First-principles data

[v2-sregTM] Sc₂Sb, film with its surfaces parallel to the (101) planes, about 7 Å thick, with yttrium in place of the outermost scandium: near-Fermi-level density of states (DOS, window half-width ≈ 0.2 eV) = 1.625 states/eV per atom
[MGGAC] 4Hc-TaSe2 (P63mc): near-Fermi-level density of states (DOS, window half-width ≈ 0.4 eV) = 0.631 states/eV per atom
[TASK] YSc₂GaO (Cmcm): near-Fermi-level density of states (DOS, window half-width ≈ 0.4 eV) = 0.638 states/eV per atom
[DFT-PBEsol] MgZnGa (P-6m2): near-Fermi-level density of states (DOS, window half-width ≈ 0.2 eV) = 0.321 states/eV per atom, average electron speed at the Fermi level = 11.77 10⁵ m/s, modulus of rigidity (Hill average) = 20.32 GPa, Hill-averaged Young's modulus = 54.83 GPa, elastic tensor component C11 = 109.6 GPa, elastic tensor component C12 = 57.89 GPa
[DFT-PBEsol] KYSiS₄ (P2₁), Hf_Y, sublattice concentration 1/4: substitution energy = 2.53 eV
[BLYP+U+SOC] LaCoNiAs₂, film with its surfaces parallel to the (100) planes, about 8 Å thick, with cerium in place of the outermost lanthanum: near-Fermi-level density of states (DOS, window half-width ≈ 0.2 eV) = 1.371 states/eV per atom, maximum atom-resolved spin moment = 0.632 Bohr magnetons, max. abs. orbital moment on a single atom = 0.572 Bohr magnetons
[r2SCAN+SOC] RuCu3Zn4 (P4/mmm), Al substituting for Zn, 1 in 16 (remark: doubtful: it includes the strain energy of another functional's geometry): substitution energy = -0.52 eV
[DFT-PBEsol] Zr₂Nb(0 0 1) (P4/nmm), 11.3 Å thin film: γ_surf = 1.61 J/m²
[r2SCAN+rVV10] Y₃RhAlIn₂Ge₂ (Ama2): volume per atom = 20.9 Å³ per atom
[MS2] NaAlSi (P4/nmm): near-Fermi-level density of states (DOS, window half-width ≈ 0.4 eV) = 0.109 states/eV per atom
[DD-r2SCANH] ZnTa₂SO₅ (Pm), dopants on mutually distant sites: calculated largest energy gap near the Fermi level = 3.733 eV, calculated occupied-unoccupied gap = 3.733 eV
[DFT (LDA)] MgCd₅Se₄Te₂ (P3m1), Bi_Se (site 3 of 4), sublattice concentration 1/12 (remark: doubtful): total spin magnetic moment of the cell = 0.376 Bohr magnetons, maximum atom-resolved spin moment = 0.065 Bohr magnetons